Computed values

We ran harmonic transition-state theory on rev-vdW-DF2 on cleavage of SiH₃CH₃* into SiH₂CH₃* and H* on NiSi(111) with Ni/Si termination and 1.9 preadsorbed EtCp per nm² (in-plane cell area 1.54 nm²) (remark: this method missed its lab check on clean surfaces' barriers; no saddle was found on the path) and found that its log10 of the forward rate constant in s⁻¹ (200 °C) is 12.9, its log10 of the forward rate constant in s⁻¹ (300 °C) is 13.0, its log10 of the forward rate constant in s⁻¹ (400 °C) is 13.1 and its log10 of the backward rate constant in s⁻¹ (300 °C, per site at unit coverages) is 2.8.
We ran r²SCAN molecular dynamics on one impact of a neutral 25 eV Ar atom on fluorinated monoclinic HfO2(-111), with 18.3 F per nm² (incident at 30° from the normal, on a line that passes 1.02 Å from F 1.2 Å above the top and 1.97 Å from F 1.0 Å above the top, slab at 0 K, depths below the host's highest atom, negative above it) (remark: one trajectory, not a mean) and found that its distance from the projectile to its nearest atom (at 1.2 fs) is 3.27 Å, its distance from the projectile to its nearest atom (at 7.1 fs) is 2.93 Å, its distance from the projectile to its nearest atom (at 13 fs) is 2.69 Å, its distance from the projectile to its nearest atom (at 18.9 fs) is 2.12 Å, its distance from the projectile to its nearest atom (at 25 fs) is 1.73 Å and its distance from the projectile to its nearest atom (at 27.5 fs) is 1.69 Å.
When the reaction (CH3)2NNH2* → N(CH3)2* + NH2* on Rh(111) precovered with 9.9 CO per nm² (1.01 nm² cell) is calculated with RPBE//rev-vdW-DF2 (remark: the surface itself rearranges; the layer rearranges into a higher form than its reference, and a lower one may exist; any barrier to entering the layer is left out; the saddle is mainly another motion than the bond's breaking), the energy of the transition state relative to the gas-phase reactant is 2.21 eV.
When the gas-phase ion-pair formation e⁻ + SbMe2(NiPr2) → SbMe2⁻ + NiPr2⁺ (rearranged) + e⁻ is calculated with r²SCAN-D4//ωB97X-D3(BJ) (remark: not checked against measurements), the thermochemical threshold energy at 0 K is 5.89 eV.
We ran optB88-vdW//rev-vdW-DF2 on CH₃CH₂I on Ir(111) with 2.5 Me-amd nm⁻² preadsorbed (1.61 nm² cell, Me-amd: N,N'-dimethylacetamidinate) (remark: the same calculation in rev-vdW-DF2 missed its lab check on clean surfaces) and found that its adsorption energy (negative if bound) is -0.80 eV.
We ran DD-PBE0 on HSE06 geometries on a defect pair of Si-site C and a K interstitial (C_Si–Kᵢ) in quartz (SiO₂) (P3₂21) (charge 0, spin 1/2, about C1 symmetry, nucleus: C with 3 O at 1.31 to 1.38 Å and 1 K at 3.04 Å, part of the defect and with the most spin) and found that its isotropic ¹³C hyperfine coupling a is 501 MHz, its axial ¹³C hyperfine coupling b (A∥ = a + 2b) is 72.2 MHz and its net spin on the atom (in its Voronoi cell) is 0.687 electrons.
When GaSb (F-43m) (in tension along [221], other stresses relaxed) is calculated with r2SCAN, the stiffness of the softest long-wavelength acoustic wave (at 17.5% tensile strain) is 4.1 GPa.
We ran LAK on r²SCAN geometries on an H atom (neighbours Ga at 1.71 Å (which has 4 O), In at 1.80 Å (4 O); nearest O at 2.25 and 2.37 Å) at interstitial H (charge -1; as H on metal; nearest metals Ga at 1.7 Å, In at 1.8 Å, Ga at 2.3 Å, In at 2.8 Å and Ga at 3.6 Å) in amorphous In-Ga-O with In:Ga = 1:5 (remark: such values missed their lab check, which had only other elements; a learned potential made the glass; usually not the lowest form at this charge) and found that its quadrupole coupling C_Q of ²H is 0.075 MHz and its field-gradient asymmetry η is 0.27.
We ran r²SCAN+rVV10//rev-vdW-DF2 on the reaction Ru(Me-amd)2(CO)2* → Ru(CH3NC(CH3)NCH2)(Me-amd)(CO)2* + H* on Ru(0001) precovered with 13.2 Al per nm² (1.59 nm² cell, Me-amd: N,N'-dimethylacetamidinate) (remark: the same calculation in rev-vdW-DF2 missed its lab check on clean surfaces' barriers; the barrier may be too high, as the path starts above the reactants' lowest state; the surface itself rearranges; the layer rearranges into a higher form than its reference, and a lower one may exist; the search may have missed a lower arrangement of the layer; the clean surface was searched harder than the layer; it binds differently on the clean surface) and found that its energy of the transition state less that on the clean surface, both relative to the gas is 4.65 eV.
When a defect pair of Al-site Mg and N-site S (Mg_Al–S_N) in AlN (lowest-energy configuration for each charge state) is calculated with HSE06 (remark: not checked against measurements), the transition level above the valence band top at a hydrostatic volume change of -1.5% (+1/0) is 0.285 eV, the transition level above the valence band top at a hydrostatic volume change of +1.5% (+1/0) is 0.295 eV, the transition level above the valence band top at -2% biaxial strain in the (001) plane (+1/0) is 0.425 eV, the transition level above the valence band top at +2% biaxial strain in the (001) plane (+1/0) is 0.177 eV, the transition level above the valence band top at -1% strain under uniaxial stress along [100] in the most favourable orientation (+1/0) is 0.325 eV and the transition level above the valence band top at +1% strain under uniaxial stress along [100] in the most favourable orientation (+1/0) is 0.278 eV.
We ran r²SCAN+rVV10 on the reaction Al-O + HCl → Al-Cl + H-O of one molecule with one Al-O bond in vitreous Al₃O₃N (at one 1.72 Å bond picked as typical, with the attacked Al bonded to 3 O and 1 N, and the leaving O to 3 Al at angles of 109° and 144° to the bond, before the molecule comes) (remark: a learned potential made the glass) and found that its Bader charge of the attacked Al is 2.46 e and its Bader charge of the leaving O is -1.67 e.
When Ptᵢ diffusion in zinc-blende SiC (path: the lowest for long-range travel, charge +2) is calculated with PBEsol (remark: not checked against measurements), the migration barrier is 1.95 eV.
We ran PBEsol on HSE06 geometries on Ca on Ga's site next to Zn on Ga's site in β-Ga2O3 (C2/m) (charge -1, spin 1/2, on the Ga site with 4 O at a mean 1.84 Å and the Ga site with 6 O at a mean 2.00 Å, about C1 symmetry, nucleus: Ga with 4 O at 1.83 to 1.87 Å, 3.38 Å from the atom with the most spin) and found that its quadrupole coupling eQVzz/h of ⁶⁹Ga is -17.5 MHz and its net spin on the atom (in its Voronoi cell) is -0.001 electrons.
When the Si(SiH₃)₃–Cl + H₃PO₄ reaction in water (Si–Cl cleavage, cluster model of Si following a halogen etch) (3 extra explicit H2O, [etchant] = 1 M, associative pathway) is calculated with ωB97M-V/SMD//B3LYP-D4 (remark: this method missed its lab check; rough, as its top isn't a saddle), the Gibbs energy barrier at 25 °C (largest rise from the reactants or any minimum reached first) is 52.3 kJ/mol, the log10 of the Eyring rate per bond in s⁻¹ (25 °C, 1 mol/L of etchant) is 3.6 and the log10 of the second-order Eyring rate constant per bond in L mol⁻¹ s⁻¹ (25 °C, dilute limit) is 3.6.
When Te-doped AlAs (F-43m, 6.8×10²⁰ cm⁻³, 3.12% of As sites substituted) (neutral dopants in a periodic supercell, undoped r2SCAN lattice parameters, without SOC) is calculated with TASK on r²SCAN geometries (remark: the same calculation in HSE06 missed its lab check), the optical effective mass (undoped host with as many electrons in rigid bands) is 0.388 m_e and the unscreened plasma energy (undoped host with as many electrons in rigid bands) is 1.56 eV.
When the reaction of Ta(CH₃)₃Cl₂ with CH₃CH₂OH to form Ta(CH₃CH₂O)(CH₃)₃Cl and HCl in the gas phase is calculated with transition-state theory with Eckart tunneling on ωB97M-V//ωB97X-D3(BJ) (remark: this method missed its lab check on rates), the log10 of the reaction probability per collision (100 °C, high-pressure limit) is -8.1, the log10 of the reaction probability per collision (200 °C, high-pressure limit) is -7.6, the log10 of the reaction probability per collision (300 °C, high-pressure limit) is -7.2 and the log10 of the reaction probability per collision (400 °C, high-pressure limit) is -6.9.
When GaP:Sn (F-43m, [Sn] = 1.5×10²¹ cm⁻³, 6.25% of the Ga sublattice) (neutral dopants in a periodic supercell, undoped r2SCAN lattice parameters, without SOC) is calculated with TASK on r²SCAN geometries (remark: not checked against measurements), the shift on doping of the lowest level into which the conduction band edge splits is -0.214 eV, the spectral weight of the lowest level into which the conduction band edge splits is 78 %, the shift on doping of the second-lowest level into which the conduction band edge splits is 0.141 eV and the spectral weight of the second-lowest level into which the conduction band edge splits is 21 %.
When amorphous Si2N2O with 1.7 NH2, 3.4 OH and 3.4 NH per nm², after adsorbing 6.8 HCl per nm² (1.18 nm² cell) is calculated with r²SCAN+rVV10 (remark: a rebuilt layer, which a real surface needn't reach; one patch of a glass that a learned potential made; the starting surface has a lower form), the highest occupied level of the slab's upper half (relative to vacuum) is -6.76 eV and the lowest unoccupied level of the slab's upper half (relative to vacuum) is -2.06 eV.
When the reaction of TiH(CH₃)Cl₂ with H₂ to form TiH₂(CH₃)Cl and HCl in the gas phase is calculated with collision-limit rate theory on ωB97M-V//ωB97X-D3(BJ) (remark: this method missed its lab check on rates; no saddle was found, and the real rate may be far lower), the log10 of an upper bound on the rate constant in cm³ molecule⁻¹ s⁻¹ (100 °C, high-pressure limit) is -34.2, the log10 of an upper bound on the rate constant in cm³ molecule⁻¹ s⁻¹ (200 °C, high-pressure limit) is -28.6, the log10 of an upper bound on the rate constant in cm³ molecule⁻¹ s⁻¹ (300 °C, high-pressure limit) is -25.0 and the log10 of an upper bound on the rate constant in cm³ molecule⁻¹ s⁻¹ (400 °C, high-pressure limit) is -22.4.
When Mo(cyclo-CCHCHCHCH)* → Mo* + cyclo-CCHCHCHCH* on Mo(110) is calculated with harmonic transition-state theory on optB88-vdW//rev-vdW-DF2 (remark: the same calculation in rev-vdW-DF2 missed its lab check on barriers; an adsorbate's ring lies on the surface, and has nearly left its metal; the saddle has no imaginary mode on a rigid slab), the log10 of the forward rate constant in s⁻¹ (200 °C) is 10.4, the log10 of the forward rate constant in s⁻¹ (300 °C) is 10.7 and the log10 of the forward rate constant in s⁻¹ (400 °C) is 10.9.
When GaAlAs₂ (space group P-4m2) with 12.5% of the Ga atoms replaced by Zn (1.4×10²¹ cm⁻³) (ordered alloy, neutral dopants in a periodic supercell, undoped r2SCAN lattice parameters, without SOC) is calculated with TASK on r²SCAN geometries (remark: the same calculation in HSE06 missed its lab check), the calculated change in the band gap (undoped host with as many holes in jellium) is 0.029 eV, the optical effective mass (undoped host with as many holes in jellium) is 0.507 m_e and the unscreened plasma energy (undoped host with as many holes in jellium) is 1.93 eV.
We ran ωB97M-V/SMD//B3LYP-D4 on H₃PO₄-mediated Si–N bond cleavage in the Si(OH)₃-NHSiH₃ cluster model of SiN_x in water (1 additional explicit water molecule(s), etchant 1 mol/L, associative pathway) (remark: this method missed its lab check; ωB97M-V's Si-N barriers are far below those from measured etch rates) and found that its Gibbs energy barrier at 25 °C (largest rise from the reactants or any minimum reached first) is 34.2 kJ/mol, its log10 of the Eyring rate per bond in s⁻¹ (25 °C, 1 mol/L of etchant) is 6.8 and its log10 of the second-order Eyring rate constant per bond in L mol⁻¹ s⁻¹ (25 °C, dilute limit) is 6.8.
When a Ga atom (neighbours O at 1.80, 1.84, 1.85 and 1.89 Å; nearest metal Ga at 2.95 Å; 4.45 Å from the defect) at an O vacancy (charge +1; the missing O was bonded to 2 Ga and 1 Zn; nearest metals Ga at 1.6 Å, Zn at 1.8 Å, Ga at 3.1 Å, Zn at 3.3 Å and Ga at 3.5 Å) in amorphous Ga-Zn-O with Ga:Zn = 2:1 is calculated with r2SCAN (remark: a learned potential made the glass; this form is never the stable one in HSE06), the net s spin on the atom (in its PAW sphere) is 0.004 electrons, the net p spin on the atom (in its PAW sphere) is 0.004 electrons and the net d spin on the atom (in its PAW sphere) is 0.001 electrons.
When a Ga atom (bonded to 4 O; 3.11 Å from the defect) at interstitial H (charge -1; as H on metal; nearest metals Ga at 1.5 Å, In at 2.5 Å, Ga at 2.6 Å, Ga at 3.1 Å and In at 3.4 Å) in amorphous In-Ga-O with In:Ga = 2:1 is calculated with HSE06 on r²SCAN geometries (remark: such values missed their lab check; a learned potential made the glass; usually not the lowest form at this charge; includes a lasting rearrangement of the glass), the quadrupole coupling C_Q of ⁷¹Ga is 15.1 MHz.
We ran r²SCAN (VASP) on Fe on In's site at the intrinsic stacking fault on (111) in InAs (F-43m) (charge 0) and found that its magnetic moment of Fe (on the site nearest the fault plane) is 3.59 μB and its magnetic moment of Fe (far from the fault) is 3.59 μB.
When randomly placed Ar atoms on W sites in W (Im3̄m) (c = 6.0/100 per lattice site) is calculated with PBEsol, the shortest distance from Ar to the nearest Ar is 2.51 Å, the shortest distance from Ar to the nearest W is 2.42 Å and the shortest distance from W to the nearest W is 2.48 Å.
When the reaction Ni(tmeda)Cl2* + Al(N(CH3)2)2* → Ni(tmeda)Cl* + Al(N(CH3)2)2Cl* on Al-terminated Ni2Al3(10-11) (tmeda: tetramethylethylenediamine) is calculated with optB88-vdW//rev-vdW-DF2 (remark: this method puts whole depositions too far uphill), the reaction energy (each species adsorbed separately) is -1.03 eV.
We ran r²SCAN ΔSCF on r²SCAN+rVV10 geometries on a Co atom (in C6H5CoO; bonded to 6 C, and to 4 Cu of the surface) of the adsorbed product of the step CoCp(CO)2 → Co(C5H5)(CO)* + CO* on uncovered (100) face of copper (adsorption density 0.99 nm⁻²) (remark: not checked against measurements; the product may have lower forms; less sure for a transition metal in a compound) and found that its core-level Co 2p3/2 binding-energy shift (relative to Co bonded to 7 C in gaseous CoCp(CO)2, after adding the adsorbate-free surface's work function) is -3.20 eV, its initial-state part of the Co 2p3/2 shift (relative to Co bonded to 7 C in gaseous CoCp(CO)2, after adding the adsorbate-free surface's work function) is -0.01 eV and its final-state (screening) part of the Co 2p3/2 shift (relative to Co bonded to 7 C in gaseous CoCp(CO)2, after adding the adsorbate-free surface's work function) is -3.19 eV.
When an unsupported 6-cation-layer HfO₂ (001) slab cleaved from the monoclinic P21/c phase ((2×1) slab cell, clean, 2 Lu-for-Hf substitution and 1 V_O per 53 Å² surface unit cell, dopants at the slab centre) is calculated with r²SCAN+rVV10 (remark: not checked against measurements), the solution energy (taking up bixbyite Lu2O3 and giving off monoclinic HfO2) is 0.823 eV per Lu and the magnitude of the change on doping in the vacuum-level step is 0.19 eV.
We ran DD-PBE0 on r²SCAN geometries on an extra Ir atom in borosilicate glass with four B to 15 Si (charge +2, Fermi level at mid-gap, mean over cells' lowest sites) (remark: not checked against measurements; the glass is a bond-switching model) and found that its solution energy (against a free Ir atom) is 0.07 eV.
We ran r²SCAN+rVV10 on an isolated slab with 6 metal-atom layers built from bulk P42/nmc Hf₀.₅Zr₀.₅O₂ in the (101) orientation (indexed on a 3.6 × 3.6 × 5.2 Å cell, Hf and Zr in alternate planes, with 2 H2O taken up on each face, doped with 2 N for O and 1 O vacancy per 45 Å² cell, dopants in the second cation layer at the face with the higher vacuum level before doping) (remark: this method missed its lab check; includes a lasting rearrangement of the host) and found that its segregation energy from the film's middle (negative if favorable) is -0.100 eV per N.
We ran r2SCAN on a Zn atom (bonded to 4 O; 2.97 Å from the defect) at an O vacancy holding one H (charge -1; as H on metal; the missing O was bonded to 2 In and 2 Zn; nearest metals In at 1.7 Å, In at 2.0 Å, Zn at 2.3 Å, Zn at 2.9 Å and Ga at 3.6 Å) in a-InGaZnO (In:Ga:Zn = 5:1:3) (remark: not checked against measurements; a learned potential made the glass; it may ionize in a larger cell; metals trap two of the electrons, and in HSE06 such forms are almost never as stable as charge +1; without the cell's charged background, about 0.2 eV higher per unit of positive charge; with the core hole its sign may differ) and found that its initial-state Zn 1s binding-energy shift (relative to its element's mean in the defect-free film) is 0.00 eV and its initial-state Zn 1s binding-energy shift (relative to the same atom without the defect) is -0.18 eV.